r2SCAN run on BaTh2(CN2)2N2 [R-3m] finished: mass per unit volume = 6.12 g cm⁻³, energy above the convex hull of competing phases = 21 meV per atom, cohesive energy of the solid = 6.51 eV per atom
r2SCAN run on Nb2VO3 [P4/mmm] finished: mass per unit volume = 6.67 g cm⁻³, energy above the convex hull of competing phases = 38 meV per atom, cohesive energy of the solid = 6.54 eV per atom, total density of states (TDOS) at E_F = 0.40 per eV per atom
r2SCAN run on Ti4Sb3O2 [P4/mmm, #123] finished: mass per unit volume = 5.49 g cm⁻³, energy above the convex hull of competing phases = 96 meV per atom, cohesive energy of the solid = 4.98 eV per atom, total density of states (TDOS) at E_F = 0.55 per eV per atom
r2SCAN run on BaGa2Se4 [Cccm, #66] finished: mass per unit volume = 4.78 g cm⁻³, energy above the convex hull of competing phases = -37 meV per atom, cohesive energy of the solid = 3.83 eV per atom; vs lab value: density 4.78 g/cm³ (SrAl2Se4 type, directly measured density)